Computed values

compound  case  functional  remark  result
amorphous InZnO_x (In/Zn = 2/1)  O atom (neighbours Zn at 1.91 Å (which has 5 O), Zn at 1.96 Å (4 O), In at 2.12 Å (5 O); 2.52 Å from the defect) at interstitial H (charge -1; as H on metal; nearest metals Zn at 1.8 Å, In at 1.9 Å, Zn at 2.3 Å, Zn at 2.9 Å and In at 3.5 Å)  LAK on r2SCAN geometries  such values missed their lab check; a learned potential made the glass; usually not the lowest form at this charge  ¹⁷O quadrupolar coupling constant C_Q 2.39 MHz; quadrupolar asymmetry 0.53
amorphous In-Ga-Zn oxide (In:Ga:Zn = 3:1:1)  O atom (bonded to 3 In and 1 Zn; 3.40 Å from the defect) at an O vacancy holding one H (charge -1; as H on metal; the missing O was bonded to 3 In and 1 Ga; nearest metals Ga at 1.6 Å, In at 1.8 Å, In at 2.3 Å, In at 2.7 Å and In at 3.4 Å)  LAK on r2SCAN geometries  such values missed their lab check; a learned potential made the glass; metals trap two of the electrons, and in HSE06 such forms are almost never as stable as charge +1  ¹⁷O quadrupolar coupling constant C_Q -3.06 MHz
amorphous GaZnO_x (Ga/Zn = 1/5)  O atom (bonded to 2 Ga and 1 Zn at 1.83 to 1.96 Å), defect-free quenched configuration #4  LAK on r2SCAN geometries  such values missed their lab check; a learned potential made the glass  ¹⁷O quadrupolar coupling constant C_Q 4.50 MHz
amorphous In-Ga oxide (In:Ga = 1:5)  O atom (bonded to 4 Ga; 3.89 Å from the defect) at interstitial H (charge -1; as H on metal; nearest metals Ga at 1.6 Å, Ga at 1.7 Å, Ga at 2.7 Å, Ga at 3.1 Å and Ga at 3.1 Å)  LAK on r2SCAN geometries  such values missed their lab check; a learned potential made the glass; usually not the lowest form at this charge; the sign means little, as η is near 1  ¹⁷O quadrupolar coupling constant C_Q -3.00 MHz
amorphous indium gallium zinc oxide with an atomic ratio of In:Ga:Zn = 5:1:3  O atom (bonded to 2 In and 2 Zn; 3.94 Å from the defect) at an O vacancy holding two H (charge +2; as one H on metal and a hydroxyl; the missing O was bonded to 2 In, 1 Ga and 1 Zn; nearest metals In at 2.2 Å, Zn at 2.2 Å, In at 2.3 Å, Ga at 2.3 Å and In at 3.4 Å)  LAK on r2SCAN geometries  such values missed their lab check; a learned potential made the glass  ¹⁷O quadrupolar coupling constant C_Q -2.07 MHz
amorphous InGaO_x (In/Ga = 2/1)  O atom (bonded to 4 In; 3.40 Å from the defect) at an O vacancy (charge +2; the missing O was bonded to 1 In and 2 Ga; nearest metals Ga at 2.6 Å, In at 2.7 Å, In at 2.9 Å, Ga at 2.9 Å and Ga at 3.5 Å)  HSE06 on r2SCAN geometries  such values missed their lab check; a learned potential made the glass; includes a lasting rearrangement of the glass  ¹⁷O quadrupolar coupling constant C_Q 3.07 MHz
amorphous In-Ga-Zn oxide (In:Ga:Zn = 2:3:1)  O atom (bonded to 1 In, 1 Ga and 1 Zn; to 1 In and 2 Ga without the defect; 3.79 Å from the defect) at an O vacancy (charge 0; the missing O was bonded to 2 Ga and 1 Zn; nearest metals Ga at 0.9 Å, Ga at 2.0 Å, Zn at 2.2 Å, Zn at 2.9 Å and Ga at 3.2 Å)  DFT-r2SCAN  such values missed their lab check; a learned potential made the glass; includes a lasting rearrangement of the glass  ¹⁷O quadrupolar coupling constant C_Q -4.29 MHz; quadrupolar asymmetry 0.89
glassy Ga2O3  O atom (bonded to 3 Ga at 1.87 to 1.94 Å), defect-free quenched configuration #6  r2SCAN with semicore states  such values missed their lab check; a learned potential made the glass  ¹⁷O quadrupolar coupling constant C_Q 6.33 MHz
amorphous InZnO_x (In/Zn = 1/2)  O atom (bonded to 2 In and 2 Zn; 3.95 Å from the defect) at an O vacancy holding one H (charge +1; as H on metal; the missing O was bonded to 3 In and 2 Zn; nearest metals Zn at 1.9 Å, In at 2.1 Å, In at 2.5 Å, In at 2.7 Å and Zn at 2.7 Å)  HSE06 on r2SCAN geometries  such values missed their lab check; a learned potential made the glass  ¹⁷O quadrupolar coupling constant C_Q -3.50 MHz
amorphous Ga-Zn oxide (Ga:Zn = 1:1)  O atom (bonded to 2 Ga and 1 Zn; 3.55 Å from the defect) at an O vacancy holding one H (charge +1; as H on metal; the missing O was bonded to 1 Ga and 2 Zn; nearest metals Zn at 1.6 Å, Zn at 1.9 Å, Ga at 2.8 Å, Ga at 3.2 Å and Ga at 3.4 Å)  DFT-r2SCAN  such values missed their lab check; a learned potential made the glass; includes a lasting rearrangement of the glass  ¹⁷O quadrupolar coupling constant C_Q 6.12 MHz; quadrupolar asymmetry 0.54
amorphous Ga-Zn oxide (Ga:Zn = 2:1)  O atom (bonded to 2 Ga and 1 Zn; 3.53 Å from the defect) at interstitial H (charge +1; as a hydroxyl; nearest metals Ga at 2.3 Å, Ga at 2.4 Å, Ga at 2.6 Å, Ga at 3.3 Å and Ga at 3.3 Å)  DFT-r2SCAN  such values missed their lab check; a learned potential made the glass  ¹⁷O quadrupolar coupling constant C_Q 4.65 MHz; quadrupolar asymmetry 0.73
amorphous In-Ga-Zn oxide (In:Ga:Zn = 1:4:1)  O atom (bonded to 3 Ga; 3.78 Å from the defect) at an O vacancy holding one H (charge -1; as H on metal; the missing O was bonded to 1 In and 2 Ga; nearest metals Ga at 1.8 Å, Ga at 2.0 Å, In at 2.5 Å, Zn at 3.3 Å and Ga at 3.4 Å)  HSE06 on r2SCAN geometries  such values missed their lab check; a learned potential made the glass; it may ionize in a larger cell; metals trap two of the electrons, and in HSE06 such forms are almost never as stable as charge +1  ¹⁷O quadrupolar coupling constant C_Q 5.22 MHz
amorphous InZnO_x (In/Zn = 1/3)  O atom (bonded to 2 In and 1 Zn; 3.57 Å from the defect) at an O vacancy (charge 0; the missing O was bonded to 3 In and 1 Zn; nearest metals In at 1.8 Å, In at 2.0 Å, Zn at 2.5 Å, In at 2.7 Å and In at 3.5 Å)  HSE06 on r2SCAN geometries  such values missed their lab check; a learned potential made the glass; it may ionize in a larger cell  ¹⁷O quadrupolar coupling constant C_Q 5.15 MHz
amorphous InZnO_x (In/Zn = 5/1)  O atom (bonded to 4 In; 3.36 Å from the defect) at an O vacancy (charge +2; the missing O was bonded to 3 In; nearest metals In at 2.3 Å, In at 2.4 Å, In at 2.4 Å, In at 3.2 Å and In at 3.5 Å)  HSE06 on r2SCAN geometries  such values missed their lab check; a learned potential made the glass  ¹⁷O quadrupolar coupling constant C_Q 1.92 MHz
amorphous InGaO_x (In/Ga = 1/2)  O atom (bonded to 2 In and 1 Ga; 3.75 Å from the defect) at an O vacancy (charge +2; the missing O was bonded to 2 In and 2 Ga; nearest metals In at 2.0 Å, Ga at 2.3 Å, Ga at 2.4 Å, In at 2.5 Å and In at 3.5 Å)  DFT-r2SCAN  such values missed their lab check; a learned potential made the glass  ¹⁷O quadrupolar coupling constant C_Q 4.35 MHz; quadrupolar asymmetry 0.64
amorphous InGaO_x (In/Ga = 3/1)  O atom (of a hydroxyl; neighbours Ga at 1.95 Å (which has 3 O), In at 2.16 Å (5 O); H at 1.015 Å; 1.02 Å from the defect) at interstitial H (charge -1; as a hydroxyl; nearest metals Ga at 2.3 Å, In at 2.4 Å, Ga at 2.6 Å, In at 2.6 Å and In at 3.4 Å)  HSE06 on r2SCAN geometries  such values missed their lab check; a learned potential made the glass; it may ionize in a larger cell; metals trap two of the electrons, and in HSE06 such forms are almost never as stable as charge +1  ¹⁷O quadrupolar coupling constant C_Q 5.02 MHz; quadrupolar asymmetry 0.38